DFT results

[r²SCAN] CsNdSe2 (R-3m): high-frequency dielectric constant ε∞ (r2SCAN) = 5.13
[r²SCAN] Mg4Se3S (P-43m): high-frequency dielectric constant ε∞ (r2SCAN) = 4.13
[r²SCAN] Ge2S3 (P-31m): high-frequency dielectric constant ε∞ (r2SCAN) = 5.11
[r²SCAN] Al7P5Se3 (P3m1): high-frequency dielectric constant ε∞ (r2SCAN) = 6.85
[r²SCAN] BaSi5PN9 (Cm): high-frequency dielectric constant ε∞ (r2SCAN) = 4.20
[r²SCAN] CaNb2O4 (Pbcn): high-frequency dielectric constant ε∞ (r2SCAN) = 8.01
[r²SCAN] ZnSnF4 (C2/c): high-frequency dielectric constant ε∞ (r2SCAN) = 3.25
[r²SCAN] MgSe2 (Pnnm): high-frequency dielectric constant ε∞ (r2SCAN) = 6.32
[r²SCAN] Dy2O2S (P63/mmc): high-frequency dielectric constant ε∞ (r2SCAN) = 4.79
[r²SCAN] Cs2CuGaP2 (P42/m): high-frequency dielectric constant ε∞ (r2SCAN) = 6.80
[r²SCAN] RaAg2SnS4 (Ama2): high-frequency dielectric constant ε∞ (r2SCAN) = 5.71
[r²SCAN] tristrontium tungstate (Sr3WO6) (P21/c): high-frequency dielectric constant ε∞ (r2SCAN) = 3.91
[r²SCAN] Ba4O(O2)3 (C2/m): high-frequency dielectric constant ε∞ (r2SCAN) = 3.49
[r²SCAN] AlGeSbO6 (P42nm): high-frequency dielectric constant ε∞ (r2SCAN) = 3.78
[r²SCAN] Ba8Sr7Hg(O2)16 (P1): high-frequency dielectric constant ε∞ (r2SCAN) = 3.41
[r²SCAN] LiCu3HfTe4 (P-43m): high-frequency dielectric constant ε∞ (r2SCAN) = 7.45